Computed values

GGA-PBEsol predicts that Fe2Rh6Al3Ga (I4mm) has an E$_{form}$ of -0.7 eV/atom.

GGA-PBEsol gives YSc2InN4 (Pmmm) (remark: without LO-TO splitting) a top zone-centre optical mode of 606 cm^-1.

MS2 predicts that CuIn$_{2}$AsSe$_{2}$ (I$\bar{4}$m2, #119) (ε$_{biax}$ = +1.5% in the (001) plane) has a calculated band gap of 0.0 eV.

SCAN gives ZnHgSnGeP$_{4}$ (I$\bar{4}$, #82) a conduction-band effective mass of 0.06 mₑ.

HSE predicts that Ca$_{3}$AgSn$_{2}$ intermetallic (P4/mmm, #123) has a min. optical phonon freq. at Γ (imag. as negative) of 55.33 cm^-1.

r²SCAN predicts that Sr$_{2}$AuAs (strontium gold arsenide) (Fm$\bar{3}$m, #225) (remark: without LO-TO splitting) has a top zone-centre optical mode of 126 cm^-1.

r²SCAN predicts that Rh$_{2}$IrCu$_{3}$ intermetallic (Amm2, #38) has a D(E) averaged from about 0.4 eV below to about 0.4 eV above E$_{F}$ of 1.055 states/eV per atom and a Γ-point frequency of the computational cell's topmost phonon branch of 254.3 cm^-1.

HSE03 gives CaLaGaSi (Amm2) a calculated band gap of 0.0 eV.